- ZrCo4Zn (F-43m), (100) surface, ending in half a plane of Zn over 2 Co: r²SCAN on-site magnetic moment μ of the outermost Co atoms 1.80 μB, on-site magnetic moment μ of the outermost Zr atoms 0.43 μB
- GaP, complex formed by hydrogen in an interstitial position and substitutional tellurium on the phosphorus site: HSE06 (remark: Te_P–H_i(+2) is lower with its parts further apart; shallow levels aren't counted) most positive stable charge state 2 e
- orthorhombic Ag2GeS3 (Cmc2_1), germanium interstitial: r2SCAN with HSE06 band edges (remark: further charges may be stable) E(+2/0) - E_VBM 0.97 eV, E_CBM - E(+2/0) 0.66 eV
- (010)-oriented monoclinic MgSn2F6 surface (P2_1/c), F termination above F and SnF, from the bulk band edges: HSE06 valence band maximum below the vacuum level 7.52 eV
- CsSm(CO3)2 (C2/c), O vacancy, site 8f at 0.24 0.47 0.37, in the growth that favours it most: r2SCAN with HSE06 band edges (remark: further charges may be stable) defect formation energy at mid-gap 1.99 eV
- (010)-oriented orthorhombic Ba3As4 surface (Fdd2), BaAs termination above BaAs2: r2SCAN+rVV10 occupied surface-state energy referenced to the valence band top 0.11 eV, direction-averaged surface stress (tensile positive) 0.8 N/m
- (101)-oriented tetragonal BaRh2B2 surface (I4/mmm), a half layer of Ba termination above Rh: r²SCAN vacuum work function 2.28 eV
- C2H8Br3CuNO (P-1), (011) surface, ending in Cu over OH: r2SCAN+rVV10 E_CBM − E_SS (lowest unoccupied surface state) 0.38 eV, direction-averaged surface stress (tensile positive) -0.1 N/m